We ran BEEF-vdW on the (111) surface plane of Ni6Zn2N (Fm-3m, No. 225) (d_slab = 16.6 Å) and found that its near-Fermi-level density of states (DOS, window half-width ≈ 0.2 eV) is 0.534 states/eV per atom.

When Sr2CaNi7B2 (C2/m, No. 12) is calculated with PBEsol, the near-Fermi-level density of states (DOS, window half-width ≈ 0.4 eV) is 0.386 states/eV per atom.

When a neutral missing Pd atom in TiPt9Pd2 (P4/mmm, No. 123) (24-atom simulation cell) is calculated with r²SCAN+SOC, the near-Fermi-level density of states (DOS, window half-width ≈ 0.4 eV) is 0.976 states/eV per atom.

We ran HSE06 on a neutral In vacancy (site 2 of 3) in Sc3In5 (Cmmm) (32-atom cell) and found that its near-Fermi-level density of states (DOS, window half-width ≈ 0.4 eV) is 0.490 states/eV per atom.

When the (10-10) surface of Mg6In2Ga (P-62m) (6.9 Å film) is calculated with r²SCAN, the WF is 4.0 eV.

We ran HSE06 on LaTa2Ir2 (I4/mmm, No. 139) and found that its enthalpy of formation is -0.7 eV per atom.

We ran r²SCAN on CaAgGe2 (Pnma, No. 62) and found that its enthalpy of formation is -0.4 eV per atom.

We ran HSEsol on the (100) surface plane of CaBe2Ge2-type SrPd2Sb2 (d_slab = 6.9 Å) and found that its calculated band gap Eg is 0.0 eV. As measured, bulk SrPd2Sb2 (CaBe2Ge2 type, P4/nmm) has a band gap of 0 eV (a metal, no gap).

When a neutral interstitial O atom in RbK4CuSb2 (R-3m, No. 166) (vs. pure elements, 32 atoms/cell) is calculated with HSE06 (remark: doubtful: it includes the strain energy of another functional's geometry), the formation energy is -2.1 eV.

We ran MEAM (force field) on Cr2CoNi5 (I4/mmm, No. 139) and found that its cell volume per atom is 11 Å³/atom.

We ran PET-OMAD-S (machine-learned potential) on the (110) surface plane of YSc4 (I4/m, No. 87) (d_slab = 5.2 Å) and found that its surface energy σ is 1.3 J/m2.

We ran PBEsol on a Pt-for-Rh substitution (next to 8 Hf and 6 Rh) in Hf4MnRh3 (P4/mmm, No. 123) (substitution level 1/12) and found that its near-Fermi-level density of states (DOS, window half-width ≈ 0.4 eV) is 0.735 states/eV per atom.